HISS run on near-interface oxygen vacancy in a-SiO2/a-InGaZnO4, structural model 2, 1.8 Å into the amorphous SiO2 from interface 1, total charge 0, reaction: Si-Si + HF → Si-F + H-Si (remark: one path at one site in one model; may include a change elsewhere in the stack; not checked against measurements) finished: energy of the transition state relative to the neutral site alone and HF in the gas = 0.92 eV, energy of the final state relative to the neutral site alone and HF in the gas = -3.32 eV
HISS run on an O vacancy near the interface of HfO2/SiO2 on Si(001), 0.7 Å into the amorphous SiO2 from interface 1, the upper (001) face of Si against SiO2, total charge 0, reaction: Si-Si + HF → Si-F + H-Si (remark: one path at one site in one model; an end point may not be fully relaxed; not checked against measurements) finished: energy of the transition state relative to the neutral site alone and HF in the gas = 1.18 eV, energy of the final state relative to the neutral site alone and HF in the gas = -1.95 eV
r2SCAN run on a regular Al-O bond near the interface of amorphous Al2O3 on amorphous InGaZnO4, 0.3 Å into the amorphous InGaZnO4 from interface 1, total charge 0, reaction: among the atoms of Al-O + HF, a step that breaks In-O, In-O, In-O, In-O, In-O, O-Al and O-H and forms In-F, In-O, In-O, In-O, In-O, O-Al and O-H (remark: one path at one site in one model; a more direct path may be much lower; may include a change elsewhere in the stack; not checked against measurements) finished: energy of the transition state relative to the neutral site alone and HF in the gas = 0.92 eV
HISS run on regular Hf-O bond near the a-HfO2/a-InGa3Zn2O8 interface, 1.6 Å into the amorphous HfO2 from interface 2, total charge 0, reaction: Hf-O + HF → Hf-F + H-O (remark: one path at one site in one model; a doubtful saddle; no saddle lies above both ends; more than one step, with one saddle converged; not checked against measurements) finished: energy of the transition state relative to the neutral site alone and HF in the gas = 0.85 eV
r2SCAN+rVV10 run on a regular In-O bond near the interface of amorphous Al2O3 on amorphous In3GaZn2O8, 3.3 Å into the amorphous In3GaZn2O8 from interface 2, total charge 0, reaction: among the atoms of In-O + HF, a step that breaks Zn-O and O-H and forms Zn-O, Zn-O and O-H (remark: one path at one site in one model; a more direct path may be much lower; not checked against measurements) finished: energy of the transition state relative to the neutral site alone and HF in the gas = 0.03 eV